Calculated properties

At the r2SCAN+U level, the (11-1) surface of CeNbO4 (C2/c) (ending in O over Nb, from the bulk band edges) shows an EA of 4.31 eV.